First-principles data

At the HSE level, Cr₃Au [Pm-3n, cubic] shows a calculated bandgap energy of 0.00 eV. At the HSE level, Ni₅PbAs [P4/mmm, tetragonal] shows a calculated bandgap energy of 0.00 eV. According to PBEsol+DMFT, Co3AsO8 [R-3m] (at 20 GPa) has a calculated bandgap energy of 0.00 eV. At the r²SCAN level, V₃Mo₄ [I4/mmm, tetragonal] (+1.5% biaxial strain in the (110) plane) shows a calculated bandgap energy of 0.00 eV.